Formula; Symmetry; Method; Remark; Magnetization M [μB per atom]
TiS5; Cmcm; r2SCAN+D4; -; 0.0
double perovskite Cs2NaTbCl6; -; r2SCAN+rVV10; 4f moments left out; 0.0
ZrCoSi; No. 62; DFT-r2SCAN; the magnetic order is undecided; 0.3
PdBi; No. 194; DFT-r2SCAN; -; 0.0
SrPd2Bi2; No. 11; DFT-r2SCAN; -; 0.0
MgAuIn; No. 216; DFT-r2SCAN; -; 0.0
huntite-type LaFe3(BO3)4; -; r2SCAN+U; -; 0.0
C3S2; No. 64; optB86b-vdW; -; 0.0
PtBiSb; P213; DFT-r2SCAN; -; 0.0
Cu2Al2Te3S; C2; r2SCAN+rVV10; -; 0.0
Na6WP4; No. 186; DFT-r2SCAN; -; 0.0
Mo3N2; No. 12; rev-vdW-DF2; -; 0.0
kesterite Cu2BeSnSe4; -; DFT-r2SCAN; -; 0.0
La3Pd2Al9; Immm; DFT-r2SCAN; -; 0.0
Ba2YAg5Se6; No. 12; DFT-r2SCAN; -; 0.0
LiScSiO4; No. 62; r2SCAN+rVV10; -; 0.0